DFT results

clean Si(001)-(2×1) surface, band of the wag of SiH2 bonded to C and Si (mixed with the rock of CH3 bonded to Si; Si-C stretch of CH3 bonded to Si; one mode per cell) at the reacting site after the step SiH3CH3(g) → SiH2CH3* + H* (at the two atoms of one dimer (bare Si and bare Si)), lateral cell size 2.4 nm² by PBEsol (remark: not checked against measurements; the product may have lower forms; rough, from few k-points) → sum of the two in-plane components of the infrared intensity per cell 18 km/mol
bare Ru(0001), band of the bend of CH bonded to two C and two Ru (mixed with the bend of CH bonded to two C and Ru; the higher in wavenumber of 2 such; one mode per cell) at the reacting site before the step C5H5* → C5H4* + H* (earlier: Cp is adsorbed alone), 1.0 nm² cell by rev-vdW-DF2 (remark: not checked against measurements) → IR intensity per cell from the dynamic dipole normal to the surface 0.3 km/mol
hydroxylated (0001) surface of α-Al2O3 at a bridging OH coverage of 15.3 nm⁻², band of the bend of CH bonded to two C and Ru (mixed with the C-C stretch of CH bonded to two C and Ru; the highest in wavenumber of 5 such; 2 modes per cell) at the reacting site after the step O-H* + RuCp2 → O-Ru(C5H5)* + CpH, lateral cell size 1.4 nm² by rev-vdW-DF2 (remark: not checked against measurements; the product may have lower forms) → IR intensity per cell from the dynamic dipole normal to the surface 0.1 km/mol
a-HfO2 with 6.7 surface OH sites per nm², band of the antisymmetric Hf-O stretch of OH bonded to two Hf (mixed with the bend of OH bonded to two Hf; symmetric Hf-O stretch of OH bonded to two Hf; 2 modes per cell) at the reacting site after the step O-H* + O-HfCl3* → (O)2HfCl2* + HCl (earlier: HfCl4 binds at O-H and loses Cl as HCl), lateral cell size 1.2 nm² by PBEsol (remark: not checked against measurements; one small patch, and a learned potential made the glass; the product may have lower forms; less sure, as it couples to atoms that were held) → IR intensity per cell from the dynamic dipole normal to the surface 12 km/mol